| formula | space group | system | theory | remark | result |
|---|---|---|---|---|---|
| BaPdSn3 | - | (100) film, about 10 Å thick, with Ni for the outermost Pd | DFT (LDA) | doubtful | density of states N(E) averaged over approximately EF ± 0.2 eV 0.547 states/eV per atom |
| Ti3Ir2Sn3 | #189 | substitutional scandium on the titanium site (Sc_Ti), 1 of 9 replaced | r2SCAN+SOC | - | density of states N(E) averaged over approximately EF ± 0.4 eV 0.665 states/eV per atom |
| BaPtZn3 | I4mm | (100) surface, 4.4 Å film | DFT-PBEsol | doubtful: the cells may differ in a second way, such as a distortion that only some of them made, so their differences needn't come from the stated change | workfunction 2.77 eV |
| RhPt4 | #87 | - | DFT (LDA) | doubtful: it includes the strain energy of another functional's geometry | enthalpy of formation 0.02 eV/atom |